Computed values

crystal  case  method  effective coordination number of Ge  mean bond length of Ge [Å]  effective coordination number of Hf  mean bond length of Hf [Å]  effective coordination number of Zr  mean bond length of Zr [Å]
polar orthorhombic (Pca21) Hf0.5Zr0.5O2 with Ge on 6.25% of the cation sites  (001) film at -1% biaxial strain, one quasi-random Hf15Zr15Ge2O64 cell  r2SCAN+rVV10  5.7  1.924  6.6  2.116  6.6  2.133